Calculated properties

| compound | symmetry | theory | remark | bulk modulus B [GPa] | measured |
|---|---|---|---|---|---|
| Ge2Ni6Si | P-62m | MACE-MPA-0 (machine-learned potential) | - | 180 | - |
| C4Hf2SiTi | P3m1 | MACE-MPA-0+D3(BJ) (machine-learned potential) | doubtful: it relaxed to a cell whose proportions differ from the given one's by over 8% | 153 | - |
| LaO2SSc | P4mm | DFT-PBEsol | - | 99 | - |
| Y2AuZn | Pm | DFT-PBEsol | - | 74 | - |
| LaTi2PdRh | I4mm | DFT-PBEsol | - | 117 | - |
| CdPb3Se3Te | R3m | HISS | - | 26 | - |
| CdCl6K2Sn | R-3 | HISS+SOC | - | 28 | - |
| CaNb2Ir2 | I4/mmm | MACE-MPA-0 (machine-learned potential) | - | 129 | - |
| TiRh4Zn2Ga | P4/mmm | PET-OMat-S (machine-learned potential) | - | 184 | - |
| Mg6NZn2 | Fm-3m | PET-OMat-S (machine-learned potential) | - | 53 | - |
| La4Po2S3Se | Cm | DFT-r2SCAN | - | 53 | - |
| CHfOZr | P4/mmm | PET-OMAD-S (machine-learned potential) | - | 216 | - |
| AsCaMn2N | Cmcm | DFT-PBEsol | not the ground state | 150 | - |
| lithium magnesium borate | P-1 | DFT-PBEsol | - | 95 | - |
| hexagonal close-packed elemental ruthenium | - | DFT-r2SCAN | - | 341 | bulk modulus = 310.6 GPa (single crystal, 298 K, Reuss value from single-crystal elastic constants) |
| Sc2InSe | R-3m | DFT-PBEsol | - | 76 | - |
| CuAgHgSnSe4 | I-4 | DFT-PBEsol | - | 58 | - |
| Al3Cu3NbTi | P4mm | PET-OMAD-S (machine-learned potential) | - | 121 | - |
| SrMg2Sn2 | I4/mmm | DFT-r2SCAN | - | 37 | - |
| Al3CuTi2 | R-3m | EAM (force field) | doubtful: it relaxed to a cell whose proportions differ from the given one's by over 8% | 68 | - |
| cadmium nitride | R-3c | SevenNet-0 (machine-learned potential) | - | 104 | - |
| NVZr2 | Immm | DFT-PBEsol | - | 159 | - |
| BCo3Sc | Pm-3m | BEEF-vdW | - | 180 | - |
| K2NiO2Sr2Te2 | I4/mmm | MACE-MPA-0 (machine-learned potential) | not the ground state | 32 | - |